DFT results

Within r2SCAN, CeFeGe3 (I4mm, no. 107) (remark: without LO-TO splitting) is found to have an ω_max(Γ) of 306 1/cm.
Within r2SCAN+rVV10, Au2(SeO3)2(SeO4) (Cmc21, no. 36) (remark: without LO-TO splitting) is found to have an ω_max(Γ) of 968 1/cm.
SbTeSe3 (P21/m, no. 11) was studied in r2SCAN+rVV10 (remark: has imaginary modes; without LO-TO splitting), where its ω_max(Γ) equals 263 1/cm.
CaNbSi2O7 (C2, no. 5) was studied in r2SCAN (remark: without LO-TO splitting), where its ω_max(Γ) equals 1023 1/cm.
LiLa4CoO8 (Cmmm, no. 65) was studied in r2SCAN+U (remark: without LO-TO splitting), where its ω_max(Γ) equals 716 1/cm.
Within r2SCAN, LaNi4B (P6/mmm, no. 191) (remark: without LO-TO splitting) is found to have an ω_max(Γ) of 579 1/cm.
CuPtGaO4 (Imma, no. 74) was studied in r2SCAN (remark: without LO-TO splitting), where its ω_max(Γ) equals 609 1/cm.
Within r2SCAN, SnF4 (I41/a) (remark: without LO-TO splitting) is found to have an ω_max(Γ) of 551 1/cm.